DFT results

HSE gives the complex formed by tin incorporated on the zinc sublattice and aluminum incorporated on the zinc sublattice in zincite (zinc(II) oxide) a net spin moment (charge +3) of 0 μB and a net spin moment (charge +1) of 0 μB.

HSE gives the complex formed by fluorine at an interstitial site and oxygen incorporated on the nitrogen sublattice in wurtzite gallium(III) nitride in P6₃mc a net spin moment (charge 0) of 0 μB.

HSE predicts that yttrium incorporated on the hafnium sublattice in o-hafnium dioxide in Pca2₁ (remark: the host may rearrange around Y_Hf(+1)) has a net spin moment (charge +1) of 2 μB.

HSE gives Mg on Si's site next to interstitial H in alpha-quartz SiO2 in P3221 (remark: the host may rearrange around Mg_Si–H_i(+1)) a net spin moment (charge +1) of 0 μB.

HSE gives Y on Al's site next to interstitial H in wurtzite AlN in P63mc a net spin moment (charge +1) of 0 μB and a net spin moment (charge -1) of 0 μB.

HSE predicts that the complex formed by titanium incorporated on the gallium sublattice and calcium incorporated on the gallium sublattice in β-gallia has a net spin moment (charge +1) of 1 μB and a net spin moment (charge 0) of 0 μB.

HSE gives a vacancy in diamond cubic elemental silicon (remark: another spin is within 0.1 eV) a net spin moment (charge 0) of 0 μB and a net spin moment (charge -1) of 3 μB.

HSE predicts that B on C's site next to Ga on Si's site in 4H-SiC in P63mc has a net spin moment (charge 0) of 0 μB, a net spin moment (charge -1) of 1 μB and a net spin moment (charge -2) of 0 μB.

HSE gives the complex formed by a vacant germanium site and tin incorporated on the germanium sublattice in zinc-blende SiGe in F4̄3m (compositionally ordered alloy) (remark: Sn_Ge–v_Ge(-2) can rearrange into a lower defect) a net spin moment (charge -2) of 2 μB.

HSE predicts that In vacancy in InGaZnO4 in P2/m (an ordered alloy) (remark: the host may rearrange around v_In(0)) has a net spin moment (charge 0) of 1 μB.

HSE gives F on O's site next to Zr on Al's site in alpha-Al2O3 in R-3c a net spin moment (charge +2) of 0 μB, a net spin moment (charge +1) of 1 μB, a net spin moment (charge -1) of 1 μB and a net spin moment (charge -2) of 0 μB.

HSE gives Hf on Al's site next to Sr on La's site in rhombohedral LaAlO3 in R-3c a net spin moment (charge +2) of 2 μB, a net spin moment (charge +1) of 1 μB and a net spin moment (charge 0) of 0 μB.

HSE gives the complex formed by strontium incorporated on the hafnium sublattice and aluminum incorporated on the zirconium sublattice in hafnium zirconate (HfZrO₄) in Pc (compositionally ordered alloy) (remark: the host may rearrange around Al_Zr–Sr_Hf(0)) a net spin moment (charge 0) of 1 μB.

HSE gives the complex formed by a vacant phosphorus site and zinc incorporated on the gallium sublattice in zinc-blende gallium(III) phosphide in F4̄3m a net spin moment (charge +2) of 0 μB, a net spin moment (charge 0) of 0 μB, a net spin moment (charge -1) of 1 μB and a net spin moment (charge -2) of 0 μB.

HSE gives the complex formed by nitrogen incorporated on the oxygen sublattice and nitrogen incorporated on the oxygen sublattice in B1 magnesia a net spin moment (charge +3) of 1 μB, a net spin moment (charge +2) of 2 μB, a net spin moment (charge -1) of 1 μB and a net spin moment (charge -2) of 0 μB.

HSE predicts that the complex formed by magnesium incorporated on the silicon sublattice and magnesium incorporated on the silicon sublattice in beta-trisilicon tetranitride (remark: the host may rearrange around Mg_Si–Mg_Si(0)) has a net spin moment (charge 0) of 2 μB.

HSE gives the complex formed by a silicon-on-hafnium antisite defect and nitrogen incorporated on the oxygen sublattice in hafnium orthosilicate (HfSiO₄) in I4₁/amd (remark: N_O–Si_Hf(+5) may not be converged) a net spin moment (charge +5) of 0 μB.

HSE predicts that phosphorus incorporated on the tellurium sublattice in zinc telluride (ZnTe) in F4̄3m has a net spin moment (charge -1) of 0 μB.

HSE predicts that the complex formed by nitrogen incorporated on the oxygen sublattice and arsenic incorporated on the germanium sublattice in rutile germanium oxide in P4₂/mnm has a net spin moment (charge +1) of 1 μB and a net spin moment (charge 0) of 0 μB.

HSE gives the complex formed by a vacant oxygen site and yttrium incorporated on the zirconium sublattice in monoclinic zirconium oxide a net spin moment (charge +1) of 0 μB, a net spin moment (charge 0) of 1 μB and a net spin moment (charge -1) of 0 μB.

HSE gives the complex formed by hydrogen at an interstitial site and tin incorporated on the indium sublattice in CuAu-I ordered GaInAs₂ in P4̄m2 (compositionally ordered alloy) a net spin moment (charge +2) of 0 μB and a net spin moment (charge 0) of 0 μB.

HSE gives a vacant zinc site in cubic zinc(II) sulfide a net spin moment (charge 0) of 0 μB and a net spin moment (charge -2) of 0 μB.

HSE gives C on S's site next to O on S's site in 2H-MoS2 in P63/mmc (remark: C_S–O_S(0) has its parts in two layers) a net spin moment (charge 0) of 0 μB.

HSE predicts that C on As's site next to a vacancy of As in zinc-blende GaAs in F-43m has a net spin moment (charge +2) of 0 μB, a net spin moment (charge 0) of 0 μB and a net spin moment (charge -2) of 0 μB.